First-principles data

We ran DFT-r2SCAN on O vacancy decorated with 2 Cl atoms near the amorphous SiO2/amorphous InGaZnO4 interface (depth in a-InGaZnO4 = 0.8 Å, relative to interface 1) (remark: one site in one model; not checked against measurements) and found that its E_b relative to 2 free Cl atoms (positive if bound), at fixed charge q = +1 is 4.76 eV.